Computed values

formula  symmetry  case  functional  remark  result
MgO  Fm-3m  Al on Mg's site next to N on O's site, charge +1, spin 1/2, about C2v symmetry, nucleus: O with 1 Al at 1.99 Å and 5 Mg at 2.10 to 2.24 Å, 2.81 Å from the atom with the most spin, mean of 4 alike  DD-PBE0 on HSE06 geometries  -  isotropic hyperfine parameter a for ¹⁷O -2.10 MHz; axial component of the ¹⁷O hyperfine tensor, (A∥ − A_iso)/2 -2.38 MHz; ¹⁷O nuclear quadrupole coupling e²Qq/h -1.62 MHz; N↑ − N↓ in the atom's Voronoi cell 0.011 electrons
α-Al2O3  R-3c  Hf on Al's site next to Si on Al's site, charge +1, spin 1/2, about C3 symmetry, nucleus: O with 2 Al at 1.80 to 1.81 Å and 1 Hf at 2.04 Å, 2.39 Å from the atom with the most spin, mean of 3 alike  DFT-HSE06  this charge is never the stable one  isotropic hyperfine parameter a for ¹⁷O -64.2 MHz; axial component of the ¹⁷O hyperfine tensor, (A∥ − A_iso)/2 -17.0 MHz; ¹⁷O nuclear quadrupole coupling e²Qq/h -2.65 MHz; asymmetry of the EFG tensor 0.67; N↑ − N↓ in the atom's Voronoi cell 0.112 electrons; integrated s spin density inside the atomic PAW sphere 0.007 electrons
α-quartz germania  #152  Al_Ge-Al_Ge, charge -1, spin 1/2, about C1 symmetry, nucleus: O with 1 Ge at 1.71 Å and 1 Al at 1.73 Å, 2.73 Å from the atom with the most spin  DFT-HSE06  -  isotropic hyperfine parameter a for ¹⁷O -8.86 MHz; axial component of the ¹⁷O hyperfine tensor, (A∥ − A_iso)/2 -8.16 MHz; ¹⁷O nuclear quadrupole coupling e²Qq/h -6.10 MHz; asymmetry of the EFG tensor 0.07; N↑ − N↓ in the atom's Voronoi cell 0.045 electrons; integrated s spin density inside the atomic PAW sphere 0.001 electrons
ordered Hf0.5Zr0.5O2  #7  C_O-Sc_Hf, polar orthorhombic phase, Hf and Zr in alternate (001) planes, charge 0, spin 1/2, on the O site with 2 Hf and 1 Zr at a mean 2.11 Å, about C1 symmetry, nucleus: O with 2 Hf at 2.13 to 2.18 Å and 2 Zr at 2.16 to 2.28 Å, 4.39 Å from the atom with the most spin  DFT-HSE06  this charge is never the stable one  isotropic hyperfine parameter a for ¹⁷O -9.19 MHz; axial component of the ¹⁷O hyperfine tensor, (A∥ − A_iso)/2 -3.08 MHz; ¹⁷O nuclear quadrupole coupling e²Qq/h -1.31 MHz; asymmetry of the EFG tensor 0.24; N↑ − N↓ in the atom's Voronoi cell 0.018 electrons; integrated s spin density inside the atomic PAW sphere 0.001 electrons
cubic yttria  -  Co_Y, charge +2, spin 3, on the Y site with 6 O at a mean 2.28 Å, about C1 symmetry, nucleus: O with 1 Co at 1.84 Å and 3 Y at 2.45 to 2.64 Å, 1.84 Å from the atom with the most spin  r²SCAN on HSE06 geometries  a lower, rearranged state exists; in a test radical the isotropic part was over 25% off the all-electron value  isotropic hyperfine parameter a for ¹⁷O -17.8 MHz; axial component of the ¹⁷O hyperfine tensor, (A∥ − A_iso)/2 2.27 MHz
β-gallium(III) oxide  -  Ca_Ga-Fe_Ga, charge -1, spin 5/2, on the Ga site with 6 O at a mean 2.00 Å and the Ga site with 6 O at a mean 2.00 Å, about C1 symmetry, nucleus: O with 3 Ga at 1.85 to 2.11 Å and 1 Fe at 2.08 Å, 2.08 Å from the atom with the most spin  r²SCAN on HSE06 geometries  in a test radical the isotropic part was over 25% off the all-electron value  isotropic hyperfine parameter a for ¹⁷O -11.1 MHz; axial component of the ¹⁷O hyperfine tensor, (A∥ − A_iso)/2 -3.12 MHz
hafnon (hafnium silicate)  -  La_Hf-V_O, charge -2, spin 1/2, about Cs symmetry, nucleus: O with 1 Si at 1.60 Å, 1 Hf at 2.06 Å and 1 La at 2.62 Å, 4.63 Å from the atom with the most spin  PBEsol on HSE06 geometries  -  isotropic hyperfine parameter a for ¹⁷O -6.93 MHz; axial component of the ¹⁷O hyperfine tensor, (A∥ − A_iso)/2 -0.68 MHz; ¹⁷O nuclear quadrupole coupling e²Qq/h -3.23 MHz; N↑ − N↓ in the atom's Voronoi cell 0.006 electrons
hafnia  #29  Mg_Hf-H_i, charge 0, spin 1/2, about C1 symmetry, nucleus: O with 3 Hf at 2.05 to 2.15 Å, 2.76 Å from the atom with the most spin  DD-PBE0 on HSE06 geometries  this charge is never the stable one; the electron may be partly the host's own  isotropic hyperfine parameter a for ¹⁷O -5.36 MHz; axial component of the ¹⁷O hyperfine tensor, (A∥ − A_iso)/2 -4.60 MHz; ¹⁷O nuclear quadrupole coupling e²Qq/h 2.28 MHz; N↑ − N↓ in the atom's Voronoi cell 0.024 electrons
monoclinic zirconium dioxide  -  Al_Zr-H_i, charge -1, spin 1/2, about C1 symmetry, nucleus: O with 4 Zr at 2.16 to 2.28 Å, 2.18 Å from the atom with the most spin  PBEsol on HSE06 geometries  this charge is never the stable one  isotropic hyperfine parameter a for ¹⁷O 1.78 MHz; axial component of the ¹⁷O hyperfine tensor, (A∥ − A_iso)/2 -5.11 MHz; N↑ − N↓ in the atom's Voronoi cell 0.061 electrons
cubic indium phosphide  #216  O_P-O_P, charge +1, spin 1/2, about Cs symmetry, nucleus: O with 3 In at 2.21 Å, part of the defect, 3.05 Å from the atom with the most spin  DD-PBE0 on HSE06 geometries  this charge is never the stable one  isotropic hyperfine parameter a for ¹⁷O -45.0 MHz; axial component of the ¹⁷O hyperfine tensor, (A∥ − A_iso)/2 -5.31 MHz; ¹⁷O nuclear quadrupole coupling e²Qq/h 4.89 MHz; N↑ − N↓ in the atom's Voronoi cell 0.054 electrons
bixbyite In2O3  Ia-3  Hf on In's site next to Zn on In's site, charge +1, spin 1/2, on the In site with 6 O at a mean 2.19 Å and the In site with 6 O at a mean 2.19 Å, about C1 symmetry, nucleus: O with 1 Zn at 2.08 Å and 3 In at 2.24 to 2.43 Å, with the most spin  r²SCAN on HSE06 geometries  a lower, rearranged state exists; in a test radical the isotropic part was over 25% off the all-electron value  isotropic hyperfine parameter a for ¹⁷O -64.0 MHz; axial component of the ¹⁷O hyperfine tensor, (A∥ − A_iso)/2 -64.6 MHz
zircon-type ZrSiO4  -  Al_Si-Y_Zr, charge -1, spin 1/2, about Cs symmetry, nucleus: O with 1 Al at 1.80 Å, 1 Zr at 2.28 Å and 1 Y at 2.30 Å, with the most spin  DFT-HSE06  -  isotropic hyperfine parameter a for ¹⁷O -43.7 MHz; axial component of the ¹⁷O hyperfine tensor, (A∥ − A_iso)/2 -128 MHz; ¹⁷O nuclear quadrupole coupling e²Qq/h -15.3 MHz; asymmetry of the EFG tensor 0.08; N↑ − N↓ in the atom's Voronoi cell 0.868 electrons; integrated s spin density inside the atomic PAW sphere 0.012 electrons
hexagonal lanthana  -  Fe_La, charge 0, spin 5/2, about C3v symmetry, nucleus: O with 1 Fe at 1.93 Å and 3 La at 2.37 Å, 1.93 Å from the atom with the most spin  r²SCAN on HSE06 geometries  in a test radical the isotropic part was over 25% off the all-electron value  isotropic hyperfine parameter a for ¹⁷O -14.1 MHz; axial component of the ¹⁷O hyperfine tensor, (A∥ − A_iso)/2 -2.92 MHz
antiferrodistortive STO  -  Tc_Ti, charge 0, spin 3/2, about C1 symmetry, nucleus: O with 2 Ti at 1.88 to 2.04 Å and 2 Sr at 2.66 to 2.70 Å, 4.4 Å from the atom with the most spin  r²SCAN on HSE06 geometries  some of the distortion may be the host's own; in a test radical the isotropic part was over 25% off the all-electron value  isotropic hyperfine parameter a for ¹⁷O -0.33 MHz; axial component of the ¹⁷O hyperfine tensor, (A∥ − A_iso)/2 -0.43 MHz
InGaZnO4  P2/m  Li on Zn's site next to Zn on Ga's site, Ga and Zn ordered in rows, charge +1, spin 3/2, about C1 symmetry, nucleus: O with 1 Ga at 1.91 Å, 1 Li at 1.97 Å and 1 Zn at 2.03 Å, with the most spin  r²SCAN on HSE06 geometries  in a test radical the isotropic part was over 25% off the all-electron value  isotropic hyperfine parameter a for ¹⁷O -30.5 MHz; axial component of the ¹⁷O hyperfine tensor, (A∥ − A_iso)/2 -37.0 MHz